Calculated properties

crystal & symmetry & system & functional & ionization potential (IP) [eV] \\
\hline
hexagonal ScSH (112̄0) & P6̄m2 & 5.2 Å slab & WC & 4.50 \\